Simulation summary

rhombohedral ZnBi2SiO6 in R3, No. 146 was studied in PBE, where its theoretical band gap equals 2.79 eV.
hexagonal W2S3Se in P-6m2, No. 187 (P-6m2 chemical order, 20% hetero-pairs) was studied in GFN1-xTB (tight binding), where its mean atomic volume equals 17.4 A^3/atom.
Within LDA, monoclinic Ge3C5 in Cm, No. 8 is found to have a formation energy of 1.06 eV atom⁻¹.
orthorhombic Ti2N2O in Cmc21, No. 36 was studied in PBEsol, where its a equals 10.02 angstrom, its b-axis lattice constant equals 5.979 angstrom, its lattice parameter c equals 5.423 angstrom, its density equals 2.858 g/cm3, its average nearest-neighbor distance equals 1.842 angstrom and its d_min(O–first shell) equals 1.810 angstrom.
BaSnHf2O6 in P4/mmm was studied in SevenNet-l3i5 (machine-learned potential) (remark: without LO-TO splitting), where its highest-frequency Γ mode without LO–TO splitting equals 708 cm^-1.
A15 V3Al was studied in PET-OMAD-S (machine-learned potential) (remark: doubtful: the cell is unstable against strain in DFT), where its bulk modulus B0 equals 149 GPa.
orthorhombic TaNb3C2N2 in Pmm2, No. 25 (+1% isotropic strain within the (001) plane) was studied in BLYP, where its mean atomic volume equals 11.9 A^3/atom.
Within r²SCAN, FeAs2F12 in I-42d is found to have a net magnetic moment μ of 0.27 μB per atom.